Simulation summary

AuO (P21/c)
functional: B3LYP
computed band gap: 1.33 eV

Mg<sub>2</sub>La<sub>3</sub>Sn (Cmmm, no. 65)
functional: HSE06
density of states within about 0.2 eV of the Fermi level: 0.718 states/eV per atom